First-principles data

| Crystal | Symmetry | Functional | Formation enthalpy [eV per atom] |
|---|---|---|---|
| Sc2Ti3Si4 | P21/c | r2SCAN+rVV10 | -0.9 |
| Sr3Bi2Te2S4 | R-3m | r2SCAN+rVV10 | -1.5 |